First-principles data

Q: What does DFT-r2SCAN give for the Ge-Ti pair (GeSi–TiSi) in 4H-silicon carbide?
A: The binding energy E_b for (Ge_Si–Ti_Si) (q = 0) formed from Ge_Si (q = 0) + Ti_Si (q = 0) (positive = bound) is -0.02 eV and the binding energy E_b for (Ge_Si–Ti_Si) (q = -1) formed from Ge_Si (q = 0) + Ti_Si (q = -1) (positive = bound) is -0.04 eV.

Task: estimate the r²SCAN with HSE06 band edges result for antisite Ge on the Mg sublattice (GeMg) in CaMg3GeN4 (space group Cm, monoclinic) (Wyckoff site 2a, x = 0.34, y = 0, z = 0.54).
Answer: number of unpaired electrons per defect of charge +2 0.00, number of unpaired electrons per defect of charge +1 1 and number of unpaired electrons per defect of charge 0 0.00

Q: What does r²SCAN with HSE06 band edges give for a Sn monovacancy (VSn) in PtSnTe (space group Pca2_1, orthorhombic)?
A: The number of unpaired electrons per defect of charge 0 is 2 and the number of unpaired electrons per defect of charge -1 is 1.

Task: estimate the DFT-HSE06 result for the Ti-vacancy pair (TiHf–VHf) in zircon-type hafnium silicate.
Answer: (2−/0) defect level above the top of the valence band 1.80 eV and (2−/0) defect level below the bottom of the conduction band 5.44 eV